DFT results

Calculations on the Ni/Si-terminated NiSi(010) surface with an adsorbed CO layer (lattice constants b < a < c) (supercell area of 1.16 nm²) with RPBE//rev-vdW-DF2 (remark: not checked against measurements) yield an adsorption energy per adsorbate averaged over the adlayer, 12.1 per square nanometre, negative if bound of -0.40 eV and an adsorption energy per adsorbate averaged over the adlayer, 13.9 per square nanometre, negative if bound of -0.22 eV.